{"formula": "the reaction cyclo[C(C(C)(CH3))CHCHC(CH2)CHCH]* → cyclo[C(C(C)(CH2))CHCHC(CH2)CHCH]* + H* on Ru(0001)", "xc": "rev-vdW-DF2", "remark": "not checked against measurements", "ΔE_rxn (species adsorbed separately) [eV]": 0.04}